DFT results

CuAl3 (space group #12), Ga_{Al} (next to 8 Al and 4 Cu), x_Ga = 5.56% | GGA-PBE | D(E) averaged from about 0.4 eV below to about 0.4 eV above EF 0.344 states/eV per atom
SnGeSb4Te8 (space group #12) | HSE06@PBE (remark: doubtful: the step to a band edge, which was taken from another method's bands, may not hold here) | calculated VBM–CBM gap 0.28 eV
B2 ScAg (space group Pm-3m) | GGA-PBEsol | D(E) averaged from about 0.2 eV below to about 0.2 eV above EF 0.833 states/eV per atom | average vF 4.472 10⁵ m/s
Ru2PtNi (space group #156) | PET-OMat-S (machine-learned potential) | formation energy 0.03 eV/atom